Calculated properties

r2SCAN on r2SCAN+rVV10 geometries predicts that intact adsorbed CoCp(CO)2 on hydroxylated α-cristobalite SiO2(101) (single silanols, 4.9 OH/nm²) (surface coverage 0.61 nm⁻²) has an E_vac(with adsorbate) − E_vac(without adsorbate) of -0.57 eV.

r2SCAN on r2SCAN+rVV10 geometries gives the adsorbed product of the step O-H* + O-SiHCl2* → (O)2SiHCl* + HCl (earlier: SiHCl3 binds at O-H and loses Cl as HCl) on hydroxyl-covered (0001) face of alpha-Al2O3 bearing 15.3 bridged OH groups per square nanometre (surface coverage 0.73 nm⁻²) (remark: the product may have lower forms) an E_vac(with adsorbate) − E_vac(without adsorbate) of 0.70 eV.